First-principles data

At the DD-RSH-CAM level, the point defect Pt_Nb in ferroelectric LN [No. 161] (remark: this charge state isn't settled) shows a shortest Pt–O bond length, q = +1 of 1.93 Å, an off-center displacement of Pt (charge state +1) of 0.23 Å, a shortest Pt–O bond length, q = 0 of 1.92 Å, an off-center displacement of Pt (charge state 0) of 0.19 Å, a shortest Pt–O bond length, q = -1 of 1.98 Å and an off-center displacement of Pt (charge state -1) of 0.17 Å.